Calculations on interstitial H near the interface of amorphous HfO2 on amorphous Al2O3 (1.4 Å into the amorphous Al2O3 from interface 2, bonded to 1 O at charge +1, bonded to 2 Hf at charge -1) with r2SCAN (remark: one site in one model; shallow levels aren't counted; its depth differs with its charge) yield a stable charge with the Fermi level at the VBM of amorphous HfO2 of 1 e and a stable charge with the Fermi level at the CBM of amorphous HfO2 of -1 e.
Calculations on cyclo-CH<sub>2</sub>CH<sub>2</sub>CH<sub>2</sub>CH<sub>2</sub>CH<sub>2</sub>CH<sub>2</sub>_ads at the Rh(211) surface with r²SCAN+rVV10//rev-vdW-DF2 (remark: the same calculation in rev-vdW-DF2 missed its lab check on binding energies; the slab's lower magnetic state isn't used) yield a harmonic free energy of adsorption at 10 Pa (200 °C) of 0.08 eV, a harmonic free energy of adsorption at 10 Pa (300 °C) of 0.32 eV and a harmonic free energy of adsorption at 10 Pa (400 °C) of 0.54 eV.
Calculations on the reaction H(g) + H* → H2(g) (abstraction by a radical) at a surface N adatom on H-terminated GaN(0001)-(2×2) with N adatoms (1.05 nm² supercell) with rev-vdW-DF2//r²SCAN+rVV10 (remark: not checked against measurements) yield an adsorption energy before reaction (negative if bound) of -0.06 eV, a reaction energy (from the separated reactants to the separated products) of 0.07 eV, a reaction energy (from the separated reactants to the adsorbed products, before desorption) of 0.01 eV and a desorption energy of the gaseous product of 0.06 eV.
Calculations on the gas-phase dissociative ionization e⁻ + SiMe(OH)2 → Si(OH)2 + CH3⁺ + 2 e⁻ with PBE0-D3(BJ)//ωB97X-D3(BJ) (remark: not checked against measurements) yield a thermochemical threshold energy at 0 K of 11.85 eV.
With rev-vdW-DF2 on r²SCAN+rVV10 geometries, we obtain for the reaction Si-O + NH3 → Si-NH2 + H-O of one molecule with one Si-O bond in non-crystalline SiO<sub>2</sub> (one scissile bond of 1.63 Å selected for a low-lying transition state, with 4 O around the target Si and 2 Si around the leaving O, whose other bond is at 143° to it) (remark: the same calculation in r2SCAN+rVV10 missed its lab check on reaction energies; a learned potential made the glass) a reaction energy (from the free gas and the empty glass, negative if favourable) of -0.21 eV.
Calculations on interstitial B in cubic Sc2O3 (space group Ia-3) with DD-RSH-CAM (remark: a lower state may be missing; a charge may not be stable; the host's gap may be too wide; this method missed its lab check) yield a transition level above valence band (+1/0) of 5.59 eV, a transition level below conduction band (+1/0) of 1.68 eV, a transition level above valence band (0/-1) of 5.79 eV and a transition level below conduction band (0/-1) of 1.49 eV.
With transition-state theory on HSE06-D3(BJ)//r²SCAN+rVV10 with a CCSD(T) cluster correction, we obtain for the reaction GeCl4(g) + H* → GeCl3* + HCl(g) (exchange with a surface group; the two bonds swap partners) at a surface Si atom on hydrogen-covered (110) surface of silicon (cell area 1.25 nm²) (remark: not checked against measurements) a log10 of the rate constant of crossing the barrier in s⁻¹ (from the adsorbed state, 800 °C) of 0.6 and a log10 of the rate constant of crossing the barrier in s⁻¹ (from the adsorbed state, 1000 °C) of 2.6.
Calculations on the aqueous reaction of water with the InN model cluster In(OH)<sub>2</sub>(H<sub>2</sub>O)-NHIn(OH)<sub>2</sub>(H<sub>2</sub>O) that breaks the In–N bond (+3 explicit H2O, pure H2O, hydrolysis) with ωB97M-V/C-PCM//B3LYP-D4 (remark: this method missed its lab check; the metal has fewer neighbors than in many solids, so may react far more easily than its film; the metal may hold too few waters; ωB97M-V's barriers on metals are below measured ones; forms with a further bridge, which can be much lower, were left out) yield a Gibbs energy barrier at 25 °C (largest rise from the reactants or any minimum reached first) of 64.7 kJ/mol and a log10 of the Eyring rate per bond in s⁻¹ (25 °C, in pure water) of 1.5.